* TiSiC2 in P3m1: MACE-MPA-0 (machine-learned potential) lowest optical phonon at the zone centre (negative if imaginary) 94.57 cm⁻¹
* Sc2LuN3 in Immm, +2.4% uniaxial deformation along [001]: r²SCAN lowest optical phonon at the zone centre (negative if imaginary) 165.4 cm⁻¹